DFT results

As measured, Si0.5Ge0.5 (alloy, amorphous) has an optical gap of 1.43 eV (film, hydrogenated a-Si,Ge:H, about 50 at.% Ge, magnetron sputtered, Tauc plot). Calculations on As substituting for Ge (next to 3 Ge and 1 Si) in SiGe (space group Cm) (under -1% of biaxial strain in the (10-10) plane ({211} on the underlying cubic axes), 8.33% As) with DFT (r2SCAN) (remark: doubtful) yield a computed widest band gap in the vicinity of the Fermi level of 0.383 eV.